- Cu4TiTe4 in I-42m, #121: optB88-vdW average volume per atom 24 Å³ per atom
- Zn2Al2InMnS8 in C2/m, #12: PET-OMat-S (machine-learned potential) average volume per atom 19 Å³ per atom
- Mg5AgIn4 in P4/mmm, #123: DFT (PBEsol) average volume per atom 22 Å³ per atom
- Ti5SeS3 in Cm, #8: DFT (PBEsol) average volume per atom 16 Å³ per atom
- ScAu2Zn in Fm-3m: PET-MAD-S 1.6 (machine-learned potential) average volume per atom 17 Å³ per atom
- Rb2CdNiF6 in Fm-3m, #225: DFT (r2SCAN) (remark: not the ground state) average volume per atom 15 Å³ per atom
- ZnCd4S4Se in P1: DFT (PBEsol) average volume per atom 24 Å³ per atom
- Rb3TaS2Se2 in Fmm2: MS0 average volume per atom 35 Å³ per atom